First-principles data

With DFT (LDA), we obtain for a two-dimensional (2D) nanosheet of orthorhombic SnO (tin oxide) in #31 (2-layer-thick film) an ionization energy of 5.45 eV. Experiment gives SnO (P4/nmm) an ionisation energy of 4.65 eV (film, p-type, measured in air, photoelectron spectroscopy in air). With WC, we obtain for the (001) facet of orthorhombic Sc2InN3 (scandium indium nitride) in #71 (19.2 Å slab) an ionization energy of 3.46 eV. Calculations on the (100) surface of tetragonal ZrOS in P4/nmm (7.2 Å film) with HSE06@PBE yield an ionization energy of 6.42 eV. With hybrid DFT (HSE06), we obtain for the (001) facet of tetragonal NaBH4 in #137 (11.6 Å slab) an ionization energy of 7.70 eV. Calculations on a two-dimensional (2D) nanosheet of trigonal PtS2 (platinum sulfide) in #164 (layer count 1) with LDA+SOC yield an ionization energy of 6.48 eV. Calculations on the (0001) facet of alpha-quartz GeO2 in #154 (5.6 Å slab) with DFT (PBEsol) yield an ionization energy of 7.77 eV. With DFT (LDA), we obtain for the (10-10) facet of 2H-GeC (H-terminated 11.2 Å slab) an ionization energy of 4.43 eV. Calculations on the (001) surface of θ-Al2O3 in C2/m (16.4 Å film) with DFT (PBE) yield an ionization energy of 6.78 eV. With DFT (PBE), we obtain for the (11-20) facet of trigonal B2NP in #156 (5.8 Å slab) an ionization energy of 5.27 eV. With HSE06@PBE, we obtain for the (110) facet of chalcopyrite GaP0.5As0.5 (17.7 Å slab) an ionization energy of 5.47 eV. With DFT (r2SCAN), we obtain for Zn(Ga) in a sheet of InGa2Al3Te6 (indium gallium aluminum telluride) (1-in-6 replacement) (remark: doubtful) an ionization energy of 5.05 eV. Calculations on the (11-20) surface of CdSiNSb in P3m1 (3.9 Å film) with DFT (PBEsol) yield an ionization energy of 4.95 eV. With PBEsol+D3(BJ), we obtain for the (100) surface of Ga3Al2P2As3 in Imm2 (4.0 Å film) an ionization energy of 5.59 eV. With PBEsol+D3(BJ), we obtain for the (0001) facet of rhombohedral LaOF (20.1 Å slab) an ionization energy of 5.62 eV. Calculations on the (10-11) facet of rhombohedral B6As in #166 (9.7 Å slab) with DFT (r2SCAN) yield an ionization energy of 5.61 eV. Calculations on the (111) facet of cubic SrF2 (6.6 Å slab) with DFT (PBEsol) yield an ionization energy of 7.71 eV. Experiment gives SrF2 (Fm-3m) an ionisation energy of 10.96 eV (printed as work function, Fermi energy plus half the gap). Calculations on the (010) surface of Ta2O5 in Pmmn (6.5 Å film) with DFT (PBEsol) yield an ionization energy of 5.65 eV. With DFT (PBE), we obtain for the (11-20) surface of Al2PAs in R3m (11.9 Å film) an ionization energy of 5.48 eV. Calculations on the (11-20) facet of trigonal AuYS2 (gold yttrium sulfide) in #156 (11.0 Å slab) with revPBE yield an ionization energy of 3.99 eV. Calculations on the (100) facet of tetragonal TlGaSeTe in #127 (4.2 Å slab) with DFT (PBE) yield an ionization energy of 5.36 eV. Calculations on the (11-20) facet of trigonal ordered Sc0.5Ga0.5N in #156 (5.1 Å slab) with hybrid DFT (HSE06) yield an ionization energy of 5.05 eV. With DFT (PBEsol), we obtain for the (111) facet of cubic Mg2Sn (11.7 Å slab) an ionization energy of 3.43 eV. With DFT (PBE), we obtain for the (100) surface of YAgTe2 in P-421m (10.4 Å film) an ionization energy of 5.12 eV. Calculations on the (110) surface of zinc-blende BeS in F-43m (10.3 Å film) with WC yield an ionization energy of 6.47 eV.